Co<sub>2</sub>Pd (10-10) (P-3m1), t<sub>film</sub> = 9.1 Å / DFT-PBE / density of states within about 0.2 eV of the Fermi level: 1.051 states/eV per atom / spin polarisation near the Fermi level: -68.61 % / largest spin moment on one atom: 1.970 μB